DFT results

MgPdZn3 [P2_1/m] | r2SCAN meta-GGA | mean Bader charge on magnesium atoms 1.59 e | mean Bader charge on palladium atoms -1.09 e | mean Bader charge on zinc atoms -0.17 e
WO2F2 [Pmc21] | r2SCAN+rVV10 (remark: elastically unstable) | second-order elastic constant C11 14.8 GPa | second-order elastic constant C12 1.9 GPa | second-order elastic constant C13 2.2 GPa | second-order elastic constant C22 124 GPa | second-order elastic constant C23 59.0 GPa | second-order elastic constant C33 119 GPa
AgPd2Pt3 [P-3m1] | r2SCAN meta-GGA | real part of the relative permittivity at 633 nm -18 | imaginary part of the dielectric function at 633 nm 18
AsSe2SnY4 [P2/m] | r2SCAN+rVV10 | (ρλ)_max (worst transport axis) 27.6 ×10⁻¹⁶ Ω m²
Br6MgRb4 [R-3c] | r2SCAN+rVV10 | in-plane (ab) hole effective mass 16 m₀ | mh* (∥ c) 34 m₀
As6Ba5Ti2 [Pbam] | r2SCAN+rVV10 shifted to the HSE06 gap | refractive index n along [100] at λ = 589 nm 3.53 | refractive index along the b axis at 589 nm 3.71 | refractive index along the c axis at 589 nm 3.53
ScIrPdGa [I-4m2] | r2SCAN meta-GGA | size of the Pd NMR quadrupolar coupling CQ 66.5 MHz | highest Pd NQR frequency 19.9 MHz | EFG Vzz (Ga) 0.14 ×10²¹ V/m² | (Vxx − Vyy)/Vzz at the Ga site 0.00 | size of the Ga NMR quadrupolar coupling CQ 0.559 MHz | highest Ga NQR frequency 0.279 MHz
K2PdSeTe [Imm2] | r2SCAN+rVV10 | computed Eg^dir (with SOC) 1.33 eV
CaCuScSe3 [P2_1/m] | r2SCAN meta-GGA | second-order elastic constant C11 76.0 GPa | second-order elastic constant C12 29.8 GPa | second-order elastic constant C13 51.9 GPa | second-order elastic constant C22 131 GPa | second-order elastic constant C23 35.7 GPa | second-order elastic constant C33 81.2 GPa
CuGaPd3 [Cmcm] | r2SCAN meta-GGA | B0 174 GPa
K2O19Si8Zn2 [C2] | r2SCAN meta-GGA | size of the Zn NMR quadrupolar coupling CQ 15.8 MHz | highest Zn NQR frequency 4.45 MHz
Y2Cu3InGa4 [P-4m2] | r2SCAN meta-GGA | mean Bader charge on yttrium atoms 1.70 e | mean Bader charge on copper atoms -0.62 e | mean Bader charge on indium atoms -0.07 e | mean Bader charge on gallium atoms -0.37 e
F6HfMg [R-3] | r2SCAN meta-GGA | convex hull distance ΔE_hull 0.0 meV per atom | crystal binding energy relative to isolated atoms 5.66 eV atom⁻¹ | ρ 4.37 g cm⁻³ | formation energy per atom including spin-orbit coupling -3.994 eV atom⁻¹
CGaMnMo [P-6m2] | r2SCAN meta-GGA | reflectance at 450 nm 47 % | reflectance at 550 nm 45 % | reflectance at 633 nm 52 % | reflectance at 650 nm 53 %
Ti3VRu4 [Pmmm] | r2SCAN meta-GGA | mean Bader charge on titanium atoms 1.45 e | mean Bader charge on vanadium atoms 1.07 e | mean Bader charge on ruthenium atoms -1.36 e
Ge3La4Ni [Pmm2] | r2SCAN meta-GGA | mean Bader charge on lanthanum atoms 1.24 e | mean Bader charge on nickel atoms -1.07 e | mean Bader charge on germanium atoms -1.29 e
A15 triniobium germanide [Pm-3n] | r2SCAN meta-GGA | ρ 8.56 g cm⁻³ [measured: density = 8.47 g/cm³ (β-W type, X-ray density)]
Ba2InGaO5 [Imma] | r2SCAN meta-GGA | Ba 5p electron count per atom (filled states) 5.9 | occupied Ba 5p band center relative to the valence band maximum -11.01 eV | In 5s electron count per atom (filled states) 0.6 | occupied In 5s band center relative to the valence band maximum -5.23 eV | In 5p electron count per atom (filled states) 0.8 | occupied In 5p band center relative to the valence band maximum -3.21 eV
Ni9IrPt2 [P4/mmm] | r2SCAN meta-GGA | normalized volume derivative of the magnetic moment, (V/M)(dM/dV) 0.89 | bulk modulus of elasticity 230 GPa
C6H8N2OS [P2_1/c] | r2SCAN with spin–orbit coupling | SOC-induced valence-band spin splitting 0.00 meV | linear-in-k valence-band spin-splitting parameter 0.00 eV Å | conduction-band spin splitting 0.00 meV | conduction band spin splitting parameter αc 0.00 eV Å
double perovskite In2MnNiO6 | r2SCAN+U | me* 1.60 m₀
α-thallium(I) tellurite | HSE06 hybrid DFT | computed energy band gap 2.48 eV
KZnScF6 [Imma] | r2SCAN meta-GGA | enthalpy of formation -3.42 eV atom⁻¹
RhIrPt6 [P4/mmm] | r2SCAN meta-GGA | small-sphere absorption in water over the 400–700 nm range 9.1 μm²/μm³ | small-sphere absorption in water over the 700–1350 nm range 1.7 μm²/μm³
IrLa5Se4 [I4/mmm] | r2SCAN+rVV10 | mean La Bader volume 23.0 Å3 | mean Ir Bader volume 33.6 Å3 | mean Se Bader volume 32.7 Å3
Ti2Ni9Sn [P4/mmm] | r2SCAN meta-GGA | computed energy band gap 0.00 eV
AuTi2Zn [Pmmm] | r2SCAN meta-GGA | largest spin magnetic moment in an atom-centered sphere 0.77 μ_B
Br5CdInPb [C2/c] | r2SCAN+rVV10 | volume 35.8 Å3/atom
BrFeO2Sr [C2/m] | r2SCAN+U shifted to the HSE06 gap | refractive index (589 nm, nearly ⊥ ab plane) 1.87 | refractive index at 589 nm for light polarized at 44° to b 1.99 | n (λ = 589 nm, E at 44° to a) 2.00
CuGa12Y4 [Im-3m] | r2SCAN meta-GGA | second-order elastic constant C11 127 GPa | second-order elastic constant C12 57.4 GPa | second-order elastic constant C44 48.6 GPa
Mg2S2SeZn [Cmc2_1] | GW (G0W0 from r2SCAN) | computed minimum vertical gap between the valence and conduction bands 4.56 eV | QP weight at the VBM 0.79 | Z(CBM) 0.82 | computed Eg (with SOC) 4.50 eV | computed Eg^dir (with SOC) 4.50 eV
Zr3Pd12In [P4/mmm] | r2SCAN meta-GGA | EFG Vzz (In) 0.80 ×10²¹ V/m² | (Vxx − Vyy)/Vzz at the In site 0.00 | size of the In NMR quadrupolar coupling CQ 14.9 MHz | highest In NQR frequency 2.49 MHz